| Formula | Method | Remark | Result |
|---|---|---|---|
| a-AlSmO3/InGaAs2 interface | r2SCAN with hybrid band edges | a learned potential made the glass; this method failed its lab check; 4f levels left out | conduction band offset (AlSmO3 relative to InGaAs2) 2.776 eV; valence band offset (barrier for holes) 2.931 eV |
| Ia-3 Lu2O3(100)/Fm-3m SrO(100) heterointerface | r2SCAN+rVV10 with HSE06 band edges | - | valence band offset of Lu2O3 with respect to SrO -0.99 eV; conduction band offset of Lu2O3 with respect to SrO -0.05 eV |